{"formula": "Fe2AsI", "case": "sheet", "xc": "DFT (PBE)", "a [Å]": 3.631, "geometric thickness (center to center of the outermost atoms) [Å]": 3.652}